{"compound": "SrRuO4F", "space_group": "C2/m, no. 12", "method": "LDA", "calculated bandgap [eV]": 0.00}
{"compound": "Ba3HfZrTiO9", "space_group": "P3m1", "method": "RS-DDH+SOC", "calculated bandgap [eV]": 4.51}